crystal & case & functional & remark & result \\
\hline
SiMe3(NHSiMe3) adsorbed on hydroxylated wurtzite ZnO(10-10), with 3.0 terminal OH, 3.0 bridging OH and 3.0 H2O per nm² & undissociated, 0.75 molecules/nm² & r2SCAN+rVV10 & - & total Bader charge summed over the adsorbate atoms, net of nuclear charge 0.05 e; ΔE_vac on adsorption -0.16 eV \\
CO adsorbed on Si-terminated CoSi2(111) precovered with 3.6 CO per nm² & surface cell area 1.12 nm² & RPBE//rev-vdW-DF2 & the same calculation in rev-vdW-DF2 missed its lab check on clean surfaces & E_ads (negative if bound) -0.54 eV; ΔE_ads relative to the clean surface (positive = weaker adsorption) 0.63 eV \\